When monoclinic ordered Ga1.5Al0.5O3 in No. 8 is calculated with GGA-PBE, the lattice parameter a is 12.31 Å, the unit cell dimension b is 3.040 Å, the c-axis length is 5.839 Å, the density is 5.204 g/cm^3, the average nearest-neighbor distance is 1.878 Å and the angle between the a and c axes of the conventional cell is 104.0 degrees.
We ran PBE+D3(BJ) on SnZnO2 in P4mm and found that its lattice parameter a is 3.888 Å, its c-axis length is 4.436 Å, its density is 5.351 g/cm^3 and its average nearest-neighbor distance is 2.075 Å.
We ran GGA-PBEsol on monoclinic zinc metastannate in No. 12 (+3.6% uniaxial strain along [010]) and found that its lattice parameter a is 12.62 Å, its unit cell dimension b is 3.351 Å, its c-axis length is 6.042 Å, its density is 6.229 g/cm^3, its average nearest-neighbor distance is 1.962 Å and its minimum first-shell coordination distance d_min of O is 1.925 Å.
We ran GGA-PBEsol on monoclinic Ni2PdPtSi4 in No. 6 (+0.8% biaxial strain in the (001) plane) and found that its lattice parameter a is 5.399 Å, its unit cell dimension b is 3.464 Å, its c-axis length is 5.758 Å, its density is 8.192 g/cm^3, its average nearest-neighbor distance is 2.343 Å and its minimum first-shell coordination distance d_min of Ni is 2.338 Å.
We ran GGA-PBE on monoclinic ordered PbSnSe0.5S0.5Te in No. 6 (+0.5% biaxial strain in the (001) plane) and found that its lattice parameter a is 7.708 Å, its unit cell dimension b is 4.447 Å, its c-axis length is 7.708 Å, its density is 6.790 g/cm^3, its average nearest-neighbor distance is 3.027 Å and its minimum first-shell coordination distance d_min of Pb is 2.899 Å.
We ran GGA-PBE on monoclinic Ga2Ni3Sn2 in No. 8 and found that its lattice parameter a is 11.88 Å, its unit cell dimension b is 3.982 Å, its c-axis length is 5.086 Å, its density is 7.936 g/cm^3, its average nearest-neighbor distance is 2.510 Å and its angle between the a and c axes of the conventional cell is 105.9 degrees.
We ran GGA-PBE on orthorhombic CdPbTi2 in No. 47 (+0.75% biaxial strain in the (001) plane) and found that its lattice parameter a is 3.107 Å, its unit cell dimension b is 4.268 Å, its c-axis length is 6.056 Å, its density is 8.587 g/cm^3, its average nearest-neighbor distance is 2.967 Å and its minimum first-shell coordination distance d_min of Pb is 3.028 Å.
When rhombohedral C2TaV in No. 166 is calculated with GGA-PBE, the lattice parameter a is 3.078 Å, the c-axis length is 14.88 Å, the density is 10.44 g/cm^3 and the average nearest-neighbor distance is 2.150 Å.